Computed values

compound & symmetry & case & functional & nearest-neighbor distance of Zn at the dislocation core, charge state -1 [angstrom] & Löwdin charge on Zn at the dislocation core in charge state -1 [e] & distance r from the core center, most stable site, charge state -1 [angstrom] & percentage excess in Voronoi volume, in the pristine core, at its preferred site in charge state -1 [%] \\
\hline
GaAs & F-43m & Zn on Ga's site at the Ga core of the perfect 60° dislocation, Burgers vector 1/2⟨110⟩, line along ⟨110⟩, glide plane (111), core structure: glide set, with a 5/7 ring and a single period, one defect per 16.0 Å of line & r2SCAN & 2.45 & 1.22 & 3.1 & 8.7 \\